Simulation summary

1. hexagonal BaGa4Mg6 in No. 187, neutral missing Mg atom (11-fold site), periodic cell with 33 atoms: r²SCAN near-Fermi-level density of states (DOS, window half-width ≈ 0.4 eV) 0.318 states/eV per atom
2. orthorhombic Mo4Ni3 in No. 65, substitutional Pb on the Mo site (15-fold site), 1 out of 16: optB88-vdW near-Fermi-level density of states (DOS, window half-width ≈ 0.4 eV) 1.127 states/eV per atom
3. monoclinic ordered SnSe1.5Te0.5 in No. 6, neutral Se antisite on the Te site, periodic cell with 24 atoms: rVV10 (remark: doubtful: it relaxed to a cell whose proportions differ from the given one's by over 8%) near-Fermi-level density of states (DOS, window half-width ≈ 0.4 eV) 0.368 states/eV per atom
4. tetragonal CuMgZr4 in No. 123, neutral Zr antisite on the Cu site, periodic cell with 24 atoms: PBEsol near-Fermi-level density of states (DOS, window half-width ≈ 0.4 eV) 1.015 states/eV per atom
5. trigonal In3Pt2 in No. 164, substitutional Y on the In site (11-fold site), 1 out of 18: SCAN near-Fermi-level density of states (DOS, window half-width ≈ 0.4 eV) 0.234 states/eV per atom
6. α-OSn in No. 129, substitutional Y on the Sn site, 1 out of 16: PBEsol near-Fermi-level density of states (DOS, window half-width ≈ 0.4 eV) 0.111 states/eV per atom
7. Au3Sb2 in R-3m, Pb substituting for Sb, 1 in 14: r²SCAN near-Fermi-level density of states (DOS, window half-width ≈ 0.4 eV) 0.420 states/eV per atom
8. tetragonal Ca2Pd2Sr in No. 127, neutral missing Sr atom, periodic cell with 30 atoms: PBEsol near-Fermi-level density of states (DOS, window half-width ≈ 0.4 eV) 0.461 states/eV per atom